crystal & case & method & remark & FS segregation energy with the solute in its most stable site on either fracture surface, substitutional site in bulk Al as zero (negative = bound) [eV] \\
\hline
Zn in fcc Al at the Σ = 11 symmetric tilt boundary, GB plane (113), rotation axis [1-10] & area per solute atom of 0.93 nm² & r2SCAN meta-GGA & not checked against measurements & -0.17 \\